Calculated properties

r²SCAN gives Ru substituting for Ir at the Σ3 (111)[1-10] symmetric tilt grain boundary in CsCl-type IrAl (substituting on the most open Ir site, one solute atom per 0.62 nm²) (remark: not checked against measurements) an impurity segregation energy with respect to a substitutional lattice site in bulk IrAl (negative if bound) of 0.99 eV.
r²SCAN gives Ir substituting for Al at the metastable form of the coincidence interface of IrAl(110) with O-terminated α-quartz SiO2(0001) (antisite replacing Al, d = 3.6 Å from the interface plane, antisite density 1/1.27 nm⁻², coincidence cell 10:6, twist 0°, ε(SiO$_2$) = 1.4%, -0.6%) (remark: not checked against measurements; an idealized interface, with no sites tried inside the SiO2; the partner has distorted; the clean interface may be only metastable; the host has moments that may be an artifact) an impurity segregation energy with respect to a substitutional lattice site in bulk IrAl (negative if bound) of -0.72 eV.
r²SCAN predicts that Cl replacing Ir at the coincidence heterointerface of IrAl(110) and the Ta-terminated (0001) face of WC-prototype TaN (most open Ir site substituted (one solute per 1.14 nm²), 9:16 commensurate cells, misorientation 5.9°, TaN strains -0.4% and -4.2%) (remark: not checked against measurements; an idealized interface, with no sites tried inside the TaN) has an impurity segregation energy with respect to a substitutional lattice site in bulk IrAl (negative if bound) of -1.59 eV.